DFT results

At the r²SCAN level, Ni3Si (space group I4/mmm) shows a real part ε_1 of the complex permittivity for 633 nm light of -9.4 and a dielectric loss factor ε″ at 633 nm wavelength of 20. At the r²SCAN level, Zr5Sb3S (space group P63/mcm) shows a real part ε_1 of the complex permittivity for 633 nm light of -4.9 and a dielectric loss factor ε″ at 633 nm wavelength of 18. At the r²SCAN level, MgGaSn2 (space group P4/mmm) shows a real part ε_1 of the complex permittivity for 633 nm light of -34 and a dielectric loss factor ε″ at 633 nm wavelength of 19. At the r²SCAN level, BaPd2Au10 (space group Fmmm) shows a real part ε_1 of the complex permittivity for 633 nm light of -4.6 and a dielectric loss factor ε″ at 633 nm wavelength of 15. At the r²SCAN level, SrIrGa2 (space group Cmcm) shows a real part ε_1 of the complex permittivity for 633 nm light of -7.3 and a dielectric loss factor ε″ at 633 nm wavelength of 15. According to r²SCAN, NbRh2 (space group Pnma) has a real part ε_1 of the complex permittivity for 633 nm light of 8.1 and a dielectric loss factor ε″ at 633 nm wavelength of 33. At the r²SCAN level, Zr4NiSi (space group I422) shows a real part ε_1 of the complex permittivity for 633 nm light of -5.8 and a dielectric loss factor ε″ at 633 nm wavelength of 15. According to r²SCAN, LaAgZn2 (space group F-43m) has a real part ε_1 of the complex permittivity for 633 nm light of -13 and a dielectric loss factor ε″ at 633 nm wavelength of 15. According to r²SCAN, Ti2CP (space group P63/mmc) has a real part ε_1 of the complex permittivity for 633 nm light of 8.4 and a dielectric loss factor ε″ at 633 nm wavelength of 19. According to r²SCAN, La2AuAl6Ge4 (space group R-3m) has a real part ε_1 of the complex permittivity for 633 nm light of 8.9 and a dielectric loss factor ε″ at 633 nm wavelength of 18. At the r²SCAN level, Zr3RuCu2 (space group P4/mmm) shows a real part ε_1 of the complex permittivity for 633 nm light of -2.7 and a dielectric loss factor ε″ at 633 nm wavelength of 20. According to r²SCAN, Sc2AgZn3 (space group Fmmm) has a real part ε_1 of the complex permittivity for 633 nm light of -7.9 and a dielectric loss factor ε″ at 633 nm wavelength of 12.